Crystal & System & Functional & Remark & Result \\
\hline
Pt impurity at the Sigma 3 (111) symmetric tilt boundary about [1-10] in bcc Mo & A = 0.69 nm² per solute & PBEsol & the same calculation in r2SCAN missed its lab check & minimum segregation energy over all sites, relative to a substitutional site in bulk Mo (negative if bound) -1.34 eV \\
Hf at the coincidence interface of Mo(110) with bcc Ta(110) & substituting on the most compressed Mo site, one solute atom per 0.63 nm², matched at 9:8 surface cells, rotated by 19.5°, Ta strained by 1.1% and 1.1% & r2SCAN & not checked against measurements; an idealized interface, with no sites tried inside the Ta; an atom of the conductor has entered the other material & dopant or impurity segregation energy, bulk Mo substitutional site as zero (negative if trapped) 0.15 eV \\
Fe segregant at the O-terminated Mo(110)/SiO2(0001) coincidence interface (SiO2 as α-quartz) & most stable interstitial site, one solute atom per 1.19 nm², matched at 17:6 surface cells, rotated by 4.7°, SiO2 strained by -0.9% and -4.3% & r2SCAN & not checked against measurements; an idealized interface, with no sites tried inside the SiO2; the partner has distorted & dopant or impurity segregation energy, bulk Mo substitutional site as zero (negative if trapped) -0.59 eV \\
silver at the coincidence-lattice interface between the (110) face of Mo and the (001) face of TiN & area per solute 0.84 nm², supercell with 12:10 surface cells, rotation angle 26.2°, in-plane strains in TiN of -1.9% and -4.1% & r2SCAN & not checked against measurements; an idealized interface, with no sites tried inside the TiN & minimum segregation energy over all sites, relative to a substitutional site in bulk Mo (negative if bound) -1.10 eV \\
Ge at the Mo/β-Si3N4 coincidence phase boundary, (110) plane of Mo against (0001) plane of β-Si3N4 & Mo replaced by a solute atom 1.1 Å from the interface, coverage one solute per 1.05 nm², 15 and 2 surface cells matched, relative rotation 19.5°, Si3N4 strained 3.6% and 1.5% & r2SCAN & not checked against measurements; an idealized interface, with no sites tried inside the Si3N4 & dopant or impurity segregation energy, bulk Mo substitutional site as zero (negative if trapped) -0.61 eV \\
Ru at the coincidence interface of Mo(110) with Ta-terminated WC-type TaN(0001) & one solute atom per 1.05 nm², matched at 15:14 surface cells, rotated by 0.4°, TaN strained by 1.4% and -0.7% & r2SCAN & not checked against measurements; an idealized interface, with no sites tried inside the TaN & minimum segregation energy over all sites, relative to a substitutional site in bulk Mo (negative if bound) -0.60 eV \\
Zn at the coincidence boundary between Mo (110) and 3C-SiC (111) terminated by Si & on the most loosely packed Mo site, 0.84 nm²/solute, 6:5 matched surface cells, rotated 19.5°, SiC strained by 2.3%/0.2% & r2SCAN & not checked against measurements; an idealized interface, with no sites tried inside the SiC & dopant or impurity segregation energy, bulk Mo substitutional site as zero (negative if trapped) -0.11 eV \\
Ag solute atom at a CSL interface of Mo(110) and Ru(0001) & one solute per 1.05 nm² of interface, lattice-matched at 15:16 surface cells with a 24.7° twist, mismatch strain of 3% and 0.9% taken up by Ru & RPBE & not checked against measurements; an idealized interface, with no sites tried inside the Ru & minimum segregation energy over all sites, relative to a substitutional site in bulk Mo (negative if bound) -0.62 eV \\
Al at the CSL interface of Mo(110) with two graphene layers & one solute atom per 1.12 nm², matched at 16:22 surface cells, rotated by 6.2°, graphene strained by -0.1% and -2.6% & rev-vdW-DF2 & not checked against measurements; an idealized interface, with no sites tried inside the graphene & minimum segregation energy over all sites, relative to a substitutional site in bulk Mo (negative if bound) -0.70 eV \\